Task: estimate the r2SCAN result for a suspended 0.59 nm diameter [001]-oriented nanowire of tetragonal W2N (space group I41/amd) (18 atoms per repeat, as W12N6) (remark: magnetic here, unlike the bulk, perhaps spuriously).
Answer: mean change in bond length on relaxing from the ideal cut 0.4 % and largest distance between nuclei across the wire 4.9 Å

Task: estimate the TASK on r2SCAN geometries result for Si (Fd-3m) with Mn on 3.12% of the Si sites (1.5×10²¹ cm⁻³) (periodic array of neutral dopants, at the undoped r2SCAN lattice, no spin-orbit coupling) (remark: not checked against measurements; its carriers are neither clearly free nor bound).
Answer: magnetic moment per dopant 3 μB, magnetic moment on Mn 3.75 μB and magnetic moment on Mn's neighbors -0.45 μB

Q: What does PBEsol give for polar orthorhombic (Pca21) ZrO2 with Ca on 6.25% of the cation sites and Ta on 12.5% of the cation sites (stress-free, one quasi-random Zr26Ta4Ca2O64 cell, single domain, axis 1 the long one and 3 along the polarization as counted from fluorite) (remark: not checked against measurements)?
A: The elastic constant C44 is 75 GPa, the elastic constant C55 is 74 GPa and the elastic constant C66 is 109 GPa.

Task: estimate the rev-vdW-DF2//r2SCAN+rVV10 result for the etch step (*O)SiF3 + HCl(g) → *OH + SiClF3(g) (HCl breaking the last Si-O back bond; once the site has reacted with 3 HF) on bare α-quartz SiO2(0001) reconstructed into surface Si–O–Si bridges (1.44 nm² cell) (remark: not checked against measurements).
Answer: adsorption energy before reaction (negative if bound) -0.22 eV, reaction energy (from the separated reactants to the separated products) 0.24 eV, reaction energy (from the separated reactants to the separated products, at the best site found) 0.18 eV, reaction energy (from the separated reactants to the adsorbed products, before desorption) -0.03 eV and desorption energy of the gaseous product 0.27 eV